DFT results

r²SCAN predicts that wurtzite Al0.75Sc0.25N doped with 8.33% La on the cation sites ((0001) film, -1% epitaxial strain, one Al32Sc12La4N48 SQS supercell, single-domain state) (remark: the same calculation in r2SCAN+rVV10 missed its lab check) has a piezoelectric charge constant d33,f of a clamped film, perpendicular to the film plane of 8.15 pm/V.

r²SCAN gives an In atom (bonded to 6 O at 2.08 to 2.53 Å) in amorphous mixed oxide of indium, gallium and zinc in the atomic proportions 3:1:2 (pristine structure from quench run 3) (remark: such values missed their lab check, which had only other elements; a learned potential made the glass) a ¹¹⁵In nuclear quadrupole coupling constant (C_Q) of 209 MHz and a η (EFG) of 0.41.

ωB97M-V//ωB97X-D3(BJ) predicts that gaseous FeCp(OH)⁻ (anion of: (cyclopentadienyl)(hydroxo)iron) has a ground state multiplicity M of 4.

HSE06-D3(BJ)//r²SCAN+rVV10 with a ωB97M-V cluster correction gives the etch step (*Ge)3GeH + HF(g) + H2O(g) → (*Ge)2GeHF + *GeH + H2O(g) (HF breaking the Ge-Ge back bond, with H2O as the proton's relay) on Ge(111) with a monolayer of H (one on each outermost Ge atom) (computational cell spanning 1.25 nm² in the surface plane) (remark: not checked against measurements) an E_coads (both molecules before reaction, negative when bound) of -0.62 eV, a reaction energy from separated reactants to separated products of 0.60 eV, a reaction energy from separated reactants to adsorbed products of 0.32 eV and an E_des of the gaseous product of 0.27 eV.